Simulation summary

Boltzmann equation in PET-MAD, on a structure that the potential relaxed and DFT didn't gives rhombohedral Al1 Te3 Y1 in R3m, no. 160 (temperature: 300) a proportion of lattice thermal conductivity due to interband phonon tunnelling at room temperature (Boltzmann transport, machine-learned interatomic potential) of 0.0 %, a Γ_4ph/Γ_total of heat-carrying modes (300 K, BTE, ML potential) of 7 % and a Λ at κ_cum/κL = 0.5 (MLP-based phonon BTE, 300 K) of 65.6 nm.